Calculations on VTi2CN2 (No. 139) with PET-OMat-S (machine-learned potential) yield an incompressibility of 268 GPa.

With GGA-PBEsol, we obtain for GaAl2As3 (gallium aluminum arsenide) (No. 156) an aggregate shear-wave velocity VS of 3.103 km/s and a Debye temperature from elastic wave velocities of 361.8 K.

With GGA-PBEsol, we obtain for MgAgAs-type SnNiHf (remark: without LO-TO splitting) a highest phonon wavenumber at q = 0 (without LO–TO splitting) of 230 1/cm.

Experiment gives unstrained ZnSe (zincblende, F-43m) an electron mass of 0.14 m_e (300 K). Calculations on zinc-blende ZnSe (F-43m) (+1.5% biaxial strain in the (001) plane) with GGA-PBE yield an average electron effective mass of 0.10 m_e.